With r2SCAN+rVV10, we obtain for a polar o-phase (Pca21) ZrO₂ (001) layer between two grounded Si-terminated CoSi₂ (001) contacts (8 cation planes thick, fluorite-type CoSi2 strained to fit the film, abrupt single-domain model, polarization counted from cubic fluorite, planes counted from the interface that the polarization points away from) (remark: not checked against measurements) a Fermi-level density of states of cation layer 1 of 0.046 per eV per cation, a Fermi-level density of states of cation layer 2 of 0.0058 per eV per cation, a Fermi-level density of states of cation layer 3 of 0.00024 per eV per cation, a Fermi-level density of states of cation layer 4 of 1.6e-05 per eV per cation, a Fermi-level density of states of cation layer 5 of 2.4e-05 per eV per cation and a Fermi-level density of states of cation layer 6 of 0.00028 per eV per cation.
With r2SCAN+rVV10, we obtain for a short-circuited NiAl(001)/AlN(0001)/NiAl(001) capacitor with a wurtzite film and Al-terminated electrodes (8 cation planes thick, CsCl-type NiAl strained to fit the film, abrupt single-domain model, planes counted from the interface that the polarization points away from) (remark: not checked against measurements; the electrode is strained by up to 6.0%) a Fermi-level density of states of cation layer 1 of 0.0048 per eV per cation, a Fermi-level density of states of cation layer 2 of 0.00044 per eV per cation, a Fermi-level density of states of cation layer 3 of 3.9e-05 per eV per cation, a Fermi-level density of states of cation layer 4 of 9e-06 per eV per cation, a Fermi-level density of states of cation layer 5 of 5.3e-05 per eV per cation and a Fermi-level density of states of cation layer 6 of 0.00024 per eV per cation.
With r2SCAN+rVV10, we obtain for the short-circuited Mo(110)/Pca2_1-Hf₀.₅Zr₀.₅O₂(001)/Mo(110) heterostructure (8 cation planes thick, ordered alloy, bcc Mo strained to fit the film, abrupt single-domain model, polarization counted from cubic fluorite, with Al in place of all the outermost cations and 1/2 O removed for each outermost cation at its top interface, polarized away from the top interface, planes counted from the interface that the polarization points away from) (remark: not checked against measurements) a Fermi-level density of states of cation layer 1 of 0.013 per eV per cation, a Fermi-level density of states of cation layer 2 of 0.0051 per eV per cation, a Fermi-level density of states of cation layer 3 of 0.00039 per eV per cation, a Fermi-level density of states of cation layer 4 of 3.1e-05 per eV per cation, a Fermi-level density of states of cation layer 5 of 4.6e-05 per eV per cation and a Fermi-level density of states of cation layer 6 of 0.00060 per eV per cation.
Calculations on a shorted capacitor of wurtzite Al0.67Sc0.33N (0001) between Ti-ended TiN(111) electrodes (8 cation planes thick, ordered alloy with zigzag chains of the rarer cation, rock-salt TiN strained to fit the film, abrupt single-domain model, with 1/3 N removed for each outermost cation at its top interface, polarized toward the top interface, planes counted from the interface that the polarization points away from) with r2SCAN+rVV10 (remark: not checked against measurements; the electrode is strained by up to 5.6%) yield a Fermi-level density of states of cation layer 1 of 0.050 per eV per cation, a Fermi-level density of states of cation layer 2 of 0.0074 per eV per cation, a Fermi-level density of states of cation layer 3 of 0.00082 per eV per cation, a Fermi-level density of states of cation layer 4 of 0.00014 per eV per cation, a Fermi-level density of states of cation layer 5 of 0.00037 per eV per cation and a Fermi-level density of states of cation layer 6 of 0.0013 per eV per cation.
Calculations on the short-circuited Ta(110)/Pca2_1-ZrO₂(001)/Ta(110) heterostructure (8 cation planes thick, bcc Ta strained to fit the film, abrupt single-domain model, polarization counted from cubic fluorite, planes counted from the interface that the polarization points away from) with r2SCAN+rVV10 (remark: not checked against measurements) yield a Fermi-level density of states of cation layer 1 of 0.16 per eV per cation, a Fermi-level density of states of cation layer 2 of 0.011 per eV per cation, a Fermi-level density of states of cation layer 3 of 0.00090 per eV per cation, a Fermi-level density of states of cation layer 4 of 9e-05 per eV per cation, a Fermi-level density of states of cation layer 5 of 9e-05 per eV per cation and a Fermi-level density of states of cation layer 6 of 0.0010 per eV per cation.
With r2SCAN+rVV10, we obtain for a shorted capacitor of polar (Pca21) HfO2 (111) between Mo-ended MoN(0001) electrodes (6 cation planes thick, NiAs-type MoN strained to fit the film, abrupt single-domain model, polarization counted from cubic fluorite, planes counted from the interface that the polarization points away from) (remark: not checked against measurements; the electrode is strained by up to 5.9%) a Fermi-level density of states of cation layer 1 of 0.048 per eV per cation, a Fermi-level density of states of cation layer 2 of 0.0025 per eV per cation, a Fermi-level density of states of cation layer 3 of 0.00015 per eV per cation, a Fermi-level density of states of cation layer 4 of 0.00030 per eV per cation, a Fermi-level density of states of cation layer 5 of 0.0061 per eV per cation and a Fermi-level density of states of cation layer 6 of 0.13 per eV per cation.
With r2SCAN+rVV10, we obtain for a shorted capacitor of polar (Pca21) ZrO2 (001) between C-ended TaC(111) electrodes (8 cation planes thick, rock-salt TaC strained to fit the film, abrupt single-domain model, polarization counted from cubic fluorite, planes counted from the interface that the polarization points away from) (remark: not checked against measurements; an electrode reconstructed) a Fermi-level density of states of cation layer 1 of 0.034 per eV per cation, a Fermi-level density of states of cation layer 2 of 0.0014 per eV per cation, a Fermi-level density of states of cation layer 3 of 8.8e-05 per eV per cation, a Fermi-level density of states of cation layer 4 of 7.9e-06 per eV per cation, a Fermi-level density of states of cation layer 5 of 1.3e-05 per eV per cation and a Fermi-level density of states of cation layer 6 of 0.00020 per eV per cation.
With r2SCAN+rVV10, we obtain for a shorted capacitor of wurtzite AlN (0001) between Ti-ended TiN(111) electrodes (16 cation planes thick, rock-salt TiN strained to fit the film, abrupt single-domain model, planes counted from the interface that the polarization points away from) (remark: not checked against measurements) a Fermi-level density of states of cation layer 1 of 0.027 per eV per cation, a Fermi-level density of states of cation layer 2 of 0.0016 per eV per cation, a Fermi-level density of states of cation layer 3 of 0.00022 per eV per cation, a Fermi-level density of states of cation layer 4 of 2.1e-05 per eV per cation, a Fermi-level density of states of cation layer 5 of 1.5e-06 per eV per cation and a Fermi-level density of states of cation layer 6 of 2.2e-07 per eV per cation.